At the MS2 level, C16 Zr2Ni shows a bulk elastic modulus of 126 GPa. Experimentally, it has a bulk modulus of 119 GPa (CuAl2 type (C16), extrapolated to 0 K).